crystal; system; theory; result
the reactant complex of the gas-phase protolysis RuF5 + HCOOH → Ru(HCOO)F4 + HF; quartet; ωB97X-D3(BJ); "d(H–F) for the bond formed by the reaction 1.55 Å; H-F Mayer bond order (bond formed by the reaction) 0.12"
the transition state of the gas-phase protolysis NbF5 + CH3CH2OH → Nb(CH3CH2O)F4 + HF; singlet path; ωB97X-D3(BJ); "length of the forming H–F bond 1.08 Å; Mayer bond order between the bond-forming H and F atoms 0.59"
isolated-molecule transition state of the protolysis RuOF4 + (CH3)3CNH2 → RuO((CH3)3CNH)F3 + HF; via the spin-singlet route; ωB97X-D3(BJ); "length of the forming H–F bond 1.14 Å; Mayer bond order between the bond-forming H and F atoms 0.53"